Simulation summary

When the reaction RuCp2 → Ru(C5H5)* + C5H5* (opening one of the surface's Si-O bonds; RuCp2 = bis(cyclopentadienyl)ruthenium) on dehydrated amorphous SiO2 with 1.4 free OH groups per nm² and strained, exposed Si atoms (supercell area of 1.45 nm²) is calculated with rev-vdW-DF2//r2SCAN+rVV10 (remark: not checked against measurements; one patch of a glass that a learned potential made; the slab has a lower form), the reaction energy (from the separated reactants to the adsorbed products) is 0.21 eV.

We ran transition-state theory on optB88-vdW//r2SCAN+rVV10 on the reaction OH* + BuSH → SBu* + H2O (BuSH = butanethiol) on hydroxylated monoclinic HfO2(-111), with 2.3 terminal OH and 2.3 bridging OH per nm² (1.31 nm² cell, gas at 10 Pa) (remark: r2SCAN+rVV10 missed its lab check on sticking probabilities; a lower path may exist; with estimated vibrations) and found that its log10 of the net rate per site in s⁻¹, ignoring competing reactions (150 °C) is 2.2, its log10 of the net rate per site in s⁻¹, ignoring competing reactions (250 °C) is 2.5, its log10 of the net rate per site in s⁻¹, ignoring competing reactions (350 °C) is 2.4 and its log10 of the net rate per site in s⁻¹, ignoring competing reactions (450 °C) is 2.4.

We ran transition-state theory on optB88-vdW//r2SCAN+rVV10 on MoCl5 adsorbed on a full inhibitor layer of benzoic acid (bound by PhCOOH → C7H5O2* + ½ H2; 5.6 per nm²), less one molecule per cell, on clean (100) surface of TiN (1.78 nm² supercell, gas pressure 10 Pa) (remark: not checked against measurements; each molecule is taken to wait as the bound ion; the adsorbed precursor is ionized, so this holds only at about one per cell; with estimated vibrations) and found that its log10 of the equilibrium fractional coverage by the intact molecule, ignoring reactions (400 °C) is -0.3.

We ran optB88-vdW//r2SCAN+rVV10 on the reaction HfCl4 → HfCl3* + Cl* at a full inhibitor layer of 1-octanethiol (bound by OctSH → C8H17S* + ½ H2; 6.1 per nm²), less one molecule per cell, on bare W(110) slab (supercell area of 1.48 nm²) (remark: not checked against measurements; the inhibitors move aside, over an unknown barrier) and found that its reaction energy (from the separated reactants to the adsorbed products) is -0.12 eV.

We ran transition-state theory on r2SCAN+rVV10 on the reaction HfCl4 → HfCl3* + Cl* at a full inhibitor layer of aniline (bound by aniline → C6H6N* + ½ H2; 4.0 per nm²) on Ru(0001), with a quarter layer of O in hcp hollows (2×2) (1.76 nm² cell, gas at 10 Pa) (remark: not checked against measurements; an inhibitor lifts off the surface, over an unknown barrier; from a constrained structure, not a true saddle; includes a rearrangement of the surface; other bonds change too; the inhibitors move aside, over an unknown barrier; the top may be a constrained point on the way into the layer; with estimated vibrations) and found that its log10 of the reverse rate constant in s⁻¹ (250 °C) is 2.0.

We ran r2SCAN+rVV10 on the reaction C2H2N3* + H2 → triazole + H* at a full inhibitor layer of 1,2,4-triazole (bound by triazole → C2H2N3* + ½ H2; 5.4 per nm²) on bare Cu(111) slab (supercell area of 1.48 nm²) (remark: this method missed its lab check on layers' densities and losses; a higher saddle may lie on the way; a lower path may exist; an unconfirmed saddle) and found that its transition-state energy (relative to the separated reactants) is 0.90 eV and its largest barrier from a minimum on the path itself is 0.79 eV.